amorphous In-Ga-Zn oxide (In:Ga:Zn = 3:1:2), O atom (bonded to 2 In, 1 Ga and 1 Zn; 2.68 Å from the defect) at an O vacancy (charge 0; the missing O was bonded to 3 In and 1 Ga; nearest metals In at 1.5 Å, Ga at 1.8 Å, In at 2.3 Å, In at 2.4 Å and Zn at 3.0 Å); r²SCAN (remark: such values missed their lab check; a learned potential made the glass; it may ionize in a larger cell); ¹⁷O NMR quadrupolar coupling parameter C_Q: -4.29 MHz; asymmetry η$_{Q}$ of the quadrupole coupling tensor: 0.86